Task: estimate the r²SCAN+U result for CoCrO3(PO4) (P21).
Answer: net moment 0.00 μB per atom

Q: What does r2SCAN give for U2NiP (Pnma, No. 62)?
A: The net moment is 0.00 μB per atom.

Task: estimate the r²SCAN+U result for GaMoO3 (C2/m, No. 12).
Answer: net moment 0.00 μB per atom

Q: What does r2SCAN give for gallium vanadate (C2/m, No. 12)?
A: The net moment is 0.00 μB per atom.

Task: estimate the r2SCAN result for Sc2Re3Al (P63/mmc).
Answer: net moment 0.00 μB per atom

Task: estimate the r2SCAN result for Ac6CoIn2 (Immm).
Answer: net moment 0.00 μB per atom

Task: estimate the HSEsol result for silver diphosphide (P21/c, No. 14).
Answer: net moment 0.00 μB per atom

Task: estimate the r²SCAN+rVV10 result for CsRb2P (Cmcm).
Answer: net moment 0.00 μB per atom

Task: estimate the r²SCAN+rVV10 result for Ag2BiSbSe4 (Imma, No. 74).
Answer: net moment 0.00 μB per atom

Task: estimate the r2SCAN result for EuLuN2 (P4/nmm).
Answer: net moment 1.50 μB per atom

Q: What does r²SCAN+U give for Cs2AgFeF6 (R-3m)?
A: The net moment is 0.00 μB per atom.

Q: What does r2SCAN give for K3NCl6 (C2/m)?
A: The net moment is 0.00 μB per atom.

Q: What does r2SCAN give for LiAc2TaO6 (C2/m, No. 12)?
A: The net moment is 0.00 μB per atom.

Q: What does r2SCAN give for HfAuAl (P3m1, No. 156)?
A: The net moment is 0.00 μB per atom.

Q: What does r2SCAN give for Pb2Tm2Te3S2 (R-3m, No. 166) (remark: 4f moments left out)?
A: The net moment is 0.00 μB per atom.

Task: estimate the r2SCAN result for Li2Mn3CuP3 (P4/nmm).
Answer: net moment 0.00 μB per atom

Q: What does r2SCAN give for Au3In (P63/mmc)?
A: The net moment is 0.00 μB per atom.

Task: estimate the r2SCAN result for β-HgS (F-43m).
Answer: net moment 0.00 μB per atom

Q: What does r2SCAN give for SrCuVS3 (Cmcm, No. 63) (remark: the magnetic order is undecided)?
A: The net moment is 0.33 μB per atom.

Q: What does HSE06 give for zinc hexafluorogermanate (R-3, No. 148)?
A: The net moment is 0.00 μB per atom.

Task: estimate the r2SCAN result for Mn4Co2Ga2B (I4/mmm, No. 139).
Answer: net moment 1.63 μB per atom

Task: estimate the r²SCAN+U result for CsCuFeF6 (C2/c, No. 15).
Answer: net moment 0.00 μB per atom

Q: What does r²SCAN+U give for CoTiAs2O6 (R3, No. 146)?
A: The net moment is 0.00 μB per atom.

Task: estimate the PBE result for YCr6Ge6 (P6/mmm, No. 191).
Answer: net moment 0.00 μB per atom